Calculations on FeNi3 (Pmmn) with DFT-r2SCAN yield an electronic density of states near the Fermi level (within about 0.2 eV) of 0.699 states/eV per atom, a spin polarization near EF of -62.44 % and a maximum site-projected spin moment of 3.048 μB. Measurements on FeNi3 (Pm-3m) find an ordered moment of 3 μB (for Fe, ordered alloy, approximate value, neutron scattering). With DFT-HSE06, we obtain for Ta2Y2SrO9 (I4/mmm) (at 4 GPa) a calculated energy band gap of 3.6 eV. Calculations on BaCaFeNbO6 (F-43m) with DFT-PBE (remark: not the ground state) yield an average volume per atom of 13 Å^3/atom. With PBE+D3(BJ), we obtain for VReS3Te (Pmn21) a mass density of 6.990 g/cm³, an avg. NN distance rNN of 2.400 Å, a length of lattice vector a of 3.183 Å, a cell parameter along the b axis of 5.500 Å, a lattice constant c of 12.51 Å and a Re-site bond length averaged over the 4 nearest neighbours of 2.367 Å. With DFT-PBE, we obtain for AgCo (P-6m2) an average volume per atom of 15 Å^3/atom. With HSE06@PBE, we obtain for ordered Sn0.25Si0.75O2 (C2) (-3.6% biaxial strain in the (001) plane) a calculated Eg^dir of 5.353 eV. Calculations on SnGa (R-3m) with DFT-PBE yield an electronic density of states near the Fermi level (within about 0.2 eV) of 0.472 states/eV per atom, a ⟨vF⟩ of 13.03 10⁵ m/s and a total-energy difference E − E_Imm2 of 8.08 meV atom⁻¹. With EAM (force field), we obtain for CuAl (P4/mmm) (-2.25% uniaxial strain along [110]) (remark: doubtful: it relaxed to a cell whose proportions differ from the given one's by over 8%) a wavenumber of the lowest-lying optical phonon at the Brillouin zone centre (negative if imaginary) of 247.7 cm⁻¹. Calculations on antiperovskite CdCNi3 (Pm-3m) with DFT-PBE yield an average volume per atom of 12 Å^3/atom. Calculations on ordered W0.5Mo0.5S2 (P-6m2) (+2% biaxial strain in the (0001) plane) with PBE+D3(BJ) yield an average volume per atom of 18 Å^3/atom. Calculations on Ga2Ca (P63/mmc) (at 1 GPa) with PET-MAD-S 1.6 (machine-learned potential) yield an average volume per atom of 21 Å^3/atom. With DFT-PBE, we obtain for molybdenum mononitride (P63/mmc) (+3% biaxial strain in the (0001) plane) a length of lattice vector a of 2.944 Å, a lattice constant c of 11.21 Å, a mass density of 8.683 g/cm³, an avg. NN distance rNN of 2.189 Å, a min. Mo–1NN distance of 2.175 Å and a maximum first-shell Mo–neighbour separation r_max of 2.230 Å. Experimentally, unstrained MoN (phase not stated) has a density of 9180 kg/m³.